Computed values

GGA-PBEsol gives the band of the Si-O stretch of O bonded to Ge and Si (mixed with the Ge-O stretch of O bonded to Ge and Si; one mode per cell) at the reacting site after the step Ge-O-H* + Hf(NMe2)4 → Ge-O-Hf(NMe2)3* + HNMe2 (earlier: GeCl4 binds at O-H and loses Cl as HCl, then H2O replaces the grafted group's Cl with OH, releasing HCl (three times)) on hydroxylated α-cristobalite SiO2(101) (single silanols, 4.9 OH/nm²) (A_cell = 1.6 nm²) (remark: not checked against measurements; the product may have lower forms; rough, from few k-points) a per-cell infrared absorption intensity summed over x and y in the surface plane of 170 km/mol.
r2SCAN+rVV10 gives the band of the antisymmetric W-F stretch of F bonded to Mo and W (the lower in wavenumber of 2 such; one mode per cell) at the reacting site before the step WF4* → WF3* + F* (earlier: WF6 dissociates at its bond to F, then the fragment gives F to the face) on clean (110) surface of molybdenum (A_cell = 1.1 nm²) (remark: not checked against measurements) an IR band intensity per simulation cell (electric field along the surface normal) of 0.5 km/mol.
GGA-PBEsol gives the band of the bend of OH bonded to Ga and In (the 4th highest in wavenumber of 4 such; one mode per cell) at the reacting site before the step O-H* + O-AlCl2* → (O)2AlCl* + HCl (earlier: AlCl3 monomer binds at O-H and loses Cl as HCl) on amorphous InGaZnO4 surface model (OH coverage = 6.9 nm⁻²) (A_cell = 1.2 nm²) (remark: not checked against measurements; one small patch, and a learned potential made the glass; other bonds also changed, which the equation doesn't show; rough, from few k-points) a per-cell infrared absorption intensity summed over x and y in the surface plane of 230 km/mol.
r2SCAN+rVV10 gives the band of the bend of SiH bonded to three Si (4 modes per cell) beside the reacting site before the step PH3(g) → PH2* + H* (at two bonded surface atoms (bare Ge and bare Ge)) on H/Si(110) (H-capped everywhere but the reacting site) (A_cell = 1.3 nm²) (remark: not checked against measurements) an IR band intensity per simulation cell (electric field along the surface normal) of 1.8 km/mol.
r2SCAN+rVV10 predicts that the band of the symmetric N-H stretch of weakly hydrogen-bonded NH2 bonded to Si (3 modes per cell) at the reacting site before the step N-H* + SiPh(OMe)3 → N-SiPh(OMe)2* + MeOH on β-Si3N4(0001) with 6.0 NH2 and 6.0 NH per nm² (1.5 nm² cell) (remark: not checked against measurements) has an IR band intensity per simulation cell (electric field along the surface normal) of 0.0 km/mol.
GGA-PBEsol gives the band of the symmetric Al-C stretch of CH3 bonded to Al (3 modes per cell) at the reacting site after the step O-SiMe3* + Al2Me6 → O-Al2Me5* + SiMe4 (earlier: SiMe3(NMe2) binds at O-H and loses NMe2 as HNMe2) on α-Al2O3(0001) (hydroxylated, bridging OH: 15.3 nm⁻²) (A_cell = 1.4 nm²) (remark: not checked against measurements; the product may have lower forms; less sure, as it couples to atoms that were held) an IR band intensity per simulation cell (electric field along the surface normal) of 20 km/mol.
rev-vdW-DF2 gives the band of the bend of OH bonded to two Hf (the higher in wavenumber of 2 such; one mode per cell) at the reacting site before the step O-H* + AlEt3 → O-AlEt2* + C2H6 on hydroxylated m-HfO2(-111) with 2.3 terminal and 2.3 bridging OH groups per nm² (A_cell = 1.3 nm²) (remark: not checked against measurements) an IR band intensity per simulation cell (electric field along the surface normal) of 0.2 km/mol.
r2SCAN+rVV10 gives the band of the C-C stretch of CH bonded to two C and Ru (mixed with the bend of CH bonded to two C and Ru; the 3rd highest in wavenumber of 4 such; one mode per cell) at the reacting site after the step aniline → NHPh* + H* (aniline dissociates at a bond to H) on clean (0001) surface of ruthenium (A_cell = 1.0 nm²) (remark: not checked against measurements; the product may have lower forms) an IR band intensity per simulation cell (electric field along the surface normal) of 0.0 km/mol.